- BiAsS4 [P2_1]: r2SCAN+rVV10 volumetric mass density 4.42 g/cm3, formation energy with respect to competing phases 72 meV/atom, cohesive energy of the solid 3.17 eV/atom
- Lu2SeS2 [Fddd]: r2SCAN+rVV10 volumetric mass density 6.65 g/cm3, formation energy with respect to competing phases -2 meV/atom, cohesive energy of the solid 5.86 eV/atom
- Cu2B2O5 [P-1]: r2SCAN+U+rVV10 volumetric mass density 4.39 g/cm3, formation energy with respect to competing phases 90 meV/atom
- BaF2 [P4/nmm]: r²SCAN volumetric mass density 5.36 g/cm3, formation energy with respect to competing phases 57 meV/atom, cohesive energy of the solid 5.39 eV/atom [measured: BaF2 (fluorite, Fm-3m): density 4.89 g/cm³ (single crystal), cohesive energy 5.29 eV per atom]
- Cu(N2)(AsF6) [P212121]: r2SCAN+rVV10 volumetric mass density 3.42 g/cm3, formation energy with respect to competing phases 38 meV/atom, cohesive energy of the solid 3.89 eV/atom
- TiVO4 [C2/m]: r²SCAN volumetric mass density 3.86 g/cm3, formation energy with respect to competing phases 11 meV/atom, cohesive energy of the solid 6.42 eV/atom
- Ti2GaGeC [P2_1/m]: r²SCAN volumetric mass density 5.67 g/cm3, formation energy with respect to competing phases 49 meV/atom, cohesive energy of the solid 5.42 eV/atom, Fermi-level density of states 0.38 per eV per atom
- PbLa2Sb2Te3 [P4/nmm]: r2SCAN+rVV10 volumetric mass density 7.28 g/cm3, formation energy with respect to competing phases 18 meV/atom, cohesive energy of the solid 4.31 eV/atom, Fermi-level density of states 0.18 per eV per atom
- NiPd2Sn6 [P-3m1]: r²SCAN volumetric mass density 8.31 g/cm3, formation energy with respect to competing phases 9 meV/atom, cohesive energy of the solid 3.86 eV/atom, Fermi-level density of states 0.37 per eV per atom
- Na2LiCuMg2Te4 [C2/m]: r2SCAN+rVV10 volumetric mass density 4.22 g/cm3, formation energy with respect to competing phases 4 meV/atom, cohesive energy of the solid 3.11 eV/atom
- KIn3As2Se2 [I-4m2]: r2SCAN+rVV10 volumetric mass density 4.96 g/cm3, formation energy with respect to competing phases 33 meV/atom, cohesive energy of the solid 3.25 eV/atom
- Ti7C5As4 [R-3m]: r²SCAN volumetric mass density 5.59 g/cm3, formation energy with respect to competing phases 145 meV/atom, cohesive energy of the solid 5.90 eV/atom, Fermi-level density of states 0.48 per eV per atom